DFT results

compound	system	functional	remark	result
the reaction SiI3N(CH3)2* → N(CH3)2* + SiI3* on Si-terminated Mo3Si(110)	-	RPBE//rev-vdW-DF2	an adsorbate has partly split; the reactant is unbound in this method, so this means little	Ea from the adsorbed reactant 0.24 eV
an isolated pair of neutral K and Pt atoms	lowest electronic state found, relative to the separate atoms	scalar-relativistic Hartree-Fock	not checked against measurements	interaction energy at a separation of 0.7 Å 664.5 eV; interaction energy at a separation of 0.8 Å 394.4 eV; interaction energy at a separation of 0.9 Å 239.6 eV
underdense amorphous InGaZnO4 of density 5.53 g/cm³	O atom (bonded to 2 In and 1 Zn; 3.56 Å from the defect) at interstitial H (charge -1; as a hydroxyl; nearest metals Ga at 2.4 Å, Ga at 2.5 Å, Zn at 2.5 Å, Zn at 2.7 Å and In at 2.9 Å)	DFT-r2SCAN	such values missed their lab check; a learned potential made the glass; metals trap two of the electrons, and in HSE06 such forms are almost never as stable as charge +1; includes a lasting rearrangement of the glass	¹⁷O NMR quadrupolar coupling parameter C_Q 4.79 MHz; EFG tensor asymmetry 0.35
Al(N(CH3)2)F2 adsorbed at the (100) face of RuAl with Al termination	-	optB88-vdW//rev-vdW-DF2	the same calculation in rev-vdW-DF2 missed its lab check	adsorbate binding energy (negative = attractive) -3.04 eV; ΔEf (vs. Al(s), CH4(g), NH3(g), HF(g), H2(g)) -4.37 eV